r2SCAN + T-matrix and Boltzmann transport gives tantalum substituting for gallium (TaGa) in ZB GaAs (q = +1, S = 1/2, no scattering by free electrons or holes) (remark: this method missed its lab check on dopants that give free carriers; the defect's scattering is probably a little low; leaves out scattering by the defect's spin or reorientation; the force constants are rough; sensitive to a small gap between the defect's levels) a phononic thermal conductivity at room temperature with 1 × 10¹⁷ defects per cubic centimeter of 42.4 W/(m·K), a lattice thermal conductivity (LTC) with 1 × 10^18 defects/cm^3 at room temperature of 41.2 W/(m·K), a phonon contribution to the thermal conductivity at room temperature with 1 × 10¹⁹ defects per cm³ of 34.7 W/(m·K), a lattice thermal conductivity at room temperature for a defect concentration of 1 × 10²⁰ cm⁻³ of 19.6 W/(m·K) and a κ_L at room temperature with 1 × 10²¹ defects/cm³ of 7.00 W/(m·K).
r2SCAN+rVV10 predicts that a C atom (bonded to 3 H and C; C-C 1.49 Å) of intact adsorbed acetylacetone (enol) on hydroxylated m-HfO2(-111) surface with terminal OH, bridging OH and H2O coverages of 2.3, 2.3 and 2.3 nm⁻² (areal coverage of 0.76 per square nanometer) (remark: at best metastable, as a reacted form is lower) has a bonded C–H distance of 1.09 Å and a height above the topmost non-hydrogen atom of the adsorbate-free surface of 1.4 Å.
HSE06 (partly with r2SCAN force constants) + T-matrix gives calcium substituting for silicon (CaSi) in 3C-SiC (charge state -1, 1 unpaired electron) (remark: not checked against measurements; the defect's scattering is probably a little low; a charged defect's resonance can depend on the cell's size; leaves out scattering by the defect's spin or reorientation; from a small supercell, whose images affect the defect strongly) a lowest phonon scattering resonance frequency (sharp or broad) from phase-shift analysis of 4.7 THz.
LAK on r2SCAN geometries predicts that an O atom (bonded to 3 In; 3.56 Å from the defect) at an O vacancy (charge 0; the missing O was bonded to 2 In and 1 Ga; nearest metals Ga at 1.5 Å, In at 1.6 Å, In at 2.3 Å, In at 3.2 Å and In at 3.5 Å) in amorphous In-Ga-Zn oxide (In:Ga:Zn = 10:1:1) (remark: such values missed their lab check; a learned potential made the glass) has a nuclear quadrupole coupling constant C_Q of ¹⁷O of 4.42 MHz.
HSE06 hybrid DFT predicts that Ti on Ga's site in zinc-blende GaP (space group F-43m) (charge 0, spin 1/2, about D2 symmetry, nucleus: P with 4 Ga at 2.35 to 2.36 Å, 5.97 Å from the atom with the most spin, mean of 4 alike) (remark: the isotropic part lacks core polarization) has an isotropic ³¹P hyperfine coupling constant of 2.71 MHz and a b(³¹P) (A∥ = a + 2b) of 0.43 MHz.
rev-vdW-DF2 with HSE06 band edges predicts that scandium substituting for gallium (ScGa) in cubic Al3GaP4 (space group P-43m) (ordered alloy, chemical potentials referenced to the elemental phases) (remark: not checked against measurements) has a formation energy (E_F = E_g/2) of -0.55 eV and a favored charge state for the Fermi level at the gap center of 0.00 e.
DFT (PBEsol) gives the perovskite modification of KNbO3 ((111)-oriented film, 0% biaxial strain, Cm, a_pc ≤ b_pc ≤ c_pc) (remark: the same calculation in PBEsol on the r2SCAN+rVV10 structure missed its lab check; functionals give different space groups) an optical dielectric constant along the a axis of 5.63, a high-frequency relative permittivity ε_∞ in the b direction of 5.54 and an optical dielectric constant along the c axis of 5.54.
DFT (PBEsol) gives Nb randomly substituted for Mo in cubic Mo (space group Im-3m) (defect-to-lattice-site ratio 12.0:100) a r.m.s. atomic displacement √⟨u²⟩ relative to the lattice sites of 0.03 Å and a maximum principal strain of any cell against the equal-volume ideal crystal, uncertainty up to 2 percentage points of 0.1 %.
RPBE//rev-vdW-DF2 gives cyclo[C(CH2O)CHCHCHCH]* + * → cyclo[C(CH2)CHCHCHCH]* + O* over Rh(100) an intrinsic activation energy of the surface step, from the adsorbed reactant of 0.92 eV.
PBE0-D3(BJ)//ωB97X-D3(BJ) gives the gas-phase dissociative electron attachment e⁻ + Nb(O)H(OiPr)2 → NbO(OiPr)2⁻ + H (remark: not checked against measurements) a thermochemical onset at 0 K of 2.31 eV.
rev-vdW-DF2 predicts that an ordered monolayer of the carboxylic acid C12H25NO2 (R-COOH → RCOO* + H*, R = 11-aminoundecyl, H* on a surface anion) on bare monoclinic ZrO2(-111) (4.51 molecules per nm², 2 per cell) (remark: this kind of calculation missed its lab check; such tilts were far too large) has an avg. tail tilt vs. surface normal of 42 degrees.
HISS gives C on Si's site next to a vacancy of O in α-quartz SiO2 (space group P3221) (net spin 0 μB at charge 0 and 1 μB at charge -1, in a metastable form at charge 0) (remark: it has rearranged away from the named sites; such barriers missed their lab check, and real ones can be far lower) a classical e⁻ capture barrier (CCD curve crossing, q_initial = 0) of 0.30 eV and an activation barrier for capture of an electron at charge 0, Marcus model of 0.30 eV.
r2SCAN molecular dynamics gives the recoil ejection of H from the surface of clean Si(100)-p(2×2) buckled-dimer surface after addition of 5.1 HBr per nm² (H atom 1.07 Å below the topmost atom, with 1 H-Si bond to the surface, 3.932 eV recoil along the outward surface normal, 1.18 nm² cell, 0 K, single trajectory) a surface-normal KE of H (t = 2.04 fs) of 3.05 eV, a surface-normal KE of H (t = 4.53 fs) of 1.58 eV, a surface-normal KE of H (t = 8.01 fs) of 0.59 eV, a surface-normal KE of H (t = 14.46 fs) of 0.15 eV, a surface-normal KE of H (t = 54.9 fs) of 0.01 eV and a surface-normal KE of H (t = 72.96 fs) of 0.08 eV.
TASK on r2SCAN geometries gives Fd-3m Ge_(1−x)Ti_x with x = 0.781% (3.4×10²⁰ substitutional Ti atoms per cm³) (periodic dopants in the neutral charge state, undoped r2SCAN lattice vectors, spin-orbit effects omitted, bottom of the conduction band taken at L) (remark: not checked against measurements) an E_V(doped) − E_V(undoped) with the host cores aligned of -0.075 eV, a valence-band-edge spectral weight after doping of 93 %, a percentage contribution of titanium to the valence band maximum (VBM) of 4.1 %, a CBM shift upon doping, with host-core alignment of 0.032 eV, a Bloch character retained by the conduction band edge of 94 % and a Ti contribution to the conduction band minimum of 0.2 %.
DFT (PBEsol) gives a single Co adatom at a close-packed step of Ta(110) (remark: functionals disagree on its spin) a closest Ta contact distance at the base of the step of 2.31 Å, an adatom Bader charge at the step's foot of -0.73 e and an absolute value of the Hirshfeld magnetic moment at the step's foot of 0.00 μ_B.
r2SCAN+rVV10 gives an N atom (in C5H14NOSn; bonded to 2 C and Sn, and to Zn of the surface) of the adsorbed product of the step O-Sn(iPr)(NMe2)2* + H2O → O-Sn(iPr)(NMe2)(OH)* + HNMe2 (earlier: Sn(iPr)(NMe2)3 binds at O-H and loses NMe2 as HNMe2) on hydroxylated wurtzite ZnO(0001), with 5.6 bridging OH per nm² (coverage 0.92 per nm²) (remark: the slab has an unscreened polarization field; the product may have lower forms) a bonded N–C distance of 1.47 Å, a bonded N–Sn distance of 2.30 Å, a N(adsorbate)-Zn(surface) bond distance of 2.05 Å and a height above the topmost non-hydrogen atom of the adsorbate-free surface of 1.0 Å.
rev-vdW-DF2 gives the reaction TiCpCl3* + H* → TiCl3* + CpH* on Al-terminated γ-TiAl(110) precovered with 6.6 H per nm² (1.37 nm² cell) (remark: the layer rearranges into a lower form than its reference) a Ti-C bond length in the transition state (breaking bond) of 2.45 Å, a TS C···H distance (bond formation) of 1.38 Å, an absolute value of the transition-state imaginary frequency, frozen slab of 708 cm^-1 and a q_ads(TS), net Bader charge of -1.52 e.
r2SCAN meta-GGA predicts that an O atom (bonded to 2 In and 1 Ga; 3.63 Å from the defect) at an O vacancy holding one H (charge -1; as H on metal; the missing O was bonded to 1 In, 1 Ga and 1 Zn; nearest metals Ga at 1.8 Å, Zn at 1.9 Å, Zn at 2.5 Å, In at 2.7 Å and Ga at 3.6 Å) in amorphous multicomponent oxide with In, Ga and Zn cations in a mole ratio of 2:1:2 (remark: not checked against measurements; a learned potential made the glass; it may ionize in a larger cell; metals trap two of the electrons, and in HSE06 such forms are almost never as stable as charge +1; without the cell's charged background, about 0.2 eV higher per unit of positive charge; with the core hole its sign may differ) has an initial-state contribution to the O 1s binding energy shift from the average over O atoms in the defect-free film of 0.35 eV and a change in the atom's initial-state O 1s binding energy on introducing the defect of -0.06 eV.
collision-limit rate theory on ωB97M-V//ωB97X-D3(BJ) predicts that the protonolysis reaction HfH3Cl(g) + H2(g) → HfH4(g) + HCl(g) (remark: this method missed its lab check on rates; no saddle was found, and the real rate may be far lower) has a base-10 logarithm of an upper limit to the limiting high-pressure rate constant k_∞ in cm³ molecule⁻¹ s⁻¹ at 100 °C of -38.4, a base-10 logarithm of an upper limit to the limiting high-pressure rate constant k_∞ in cm³ molecule⁻¹ s⁻¹ at 200 °C of -32.1, a base-10 logarithm of an upper limit to the limiting high-pressure rate constant k_∞ in cm³ molecule⁻¹ s⁻¹ at 300 °C of -28.1 and a base-10 logarithm of an upper limit to the limiting high-pressure rate constant k_∞ in cm³ molecule⁻¹ s⁻¹ at 400 °C of -25.2.
rev-vdW-DF2//r2SCAN+rVV10 gives the reaction GeH3SiH3(g) + H* → SiH3* + GeH4(g) (exchange with a surface group; the two bonds swap partners) at a surface Ge atom on H-covered Ge(110) (1.36 nm² cell) (remark: not checked against measurements) an E_a from the adsorbed state of 2.00 eV, a transition-state energy relative to the separated reactants of 1.77 eV, a reverse barrier height with respect to the products in their adsorbed state of 2.14 eV and an overall kinetic barrier for reaction and desorption (largest cumulative climb between any state and a later one) of 2.00 eV.
optB88-vdW//rev-vdW-DF2 gives the AlI3 adsorbate on the RhAl(110) slab with mixed Al–Rh termination and a pre-existing I adlayer of 4.9 atoms/nm² (slab area 1.01 × 10⁻¹⁴ cm² per cell) (remark: the same calculation in rev-vdW-DF2 missed its lab check on clean surfaces; an adsorbed state may be short-lived) an energy of adsorption (negative = exothermic) of -0.65 eV.
r2SCAN meta-GGA gives an O atom (bonded to 1 In, 1 Ga and 2 Zn; 3.96 Å from the defect) at interstitial H (charge -1; as a hydroxyl; nearest metals Ga at 2.6 Å, Ga at 2.7 Å, In at 2.9 Å, Ga at 3.0 Å and Ga at 3.4 Å) in non-crystalline InGaZnO4 (remark: such values missed their lab check; a learned potential made the glass; metals trap two of the electrons, and in HSE06 such forms are almost never as stable as charge +1; includes a lasting rearrangement of the glass) a nuclear quadrupole coupling constant C_Q of ¹⁷O of 3.79 MHz and an asymmetry parameter of the nuclear quadrupole interaction of 0.89.
HSE06 hybrid DFT gives a pair made of lithium substituting for gallium and manganese substituting for gallium (LiGa–MnGa) in wurtzite GaN (charge +1, spin 1/2, about Cs symmetry, nucleus: Ga with 4 N at 1.92 to 1.96 Å, 6.12 Å from the atom with the most spin, mean of 2 alike) (remark: the ground state is unsure; may not be the lowest state of this charge; may be spin-contaminated; the isotropic part lacks core polarization) a ⁶⁹Ga isotropic hyperfine coupling of 93.9 MHz and a ⁶⁹Ga anisotropic hyperfine parameter b (A∥ = a + 2b) of 0.33 MHz.
HSE06 ΔSCF on r2SCAN+rVV10 geometries gives a surface Al atom (bonded to 3 N; 2.1 Å below the adsorbate-free surface's top heavy atom) beside intact adsorbed AlMe3 on AlN(0001) with 3/4 ML of F (1 ML = one per top-layer Al atom) (areal coverage of 1.00 per square nanometer) (remark: its lab check passed, but had no case like this; the slab has an unscreened polarization field; the slab's own field lowers the top's lines by roughly 0.55 eV against the substrate's; a bond of the surface opens) an Al 2p3/2 chemical shift referenced to the substrate's own Al 2p3/2 line of 0.81 eV.